t-HfO₂:Ce (P42/nmc, Ce/total cations = 12.5%, dopants grouped on neighboring cation sites) (supercell of Hf₂₈Ce₄O₆₄, σ_ij = 0 for all components) was studied in r2SCAN+rVV10 (remark: the tetragonal cell is distorted, and is tetragonal only on average), where its density (ρ) equals 10.021 g/cm³.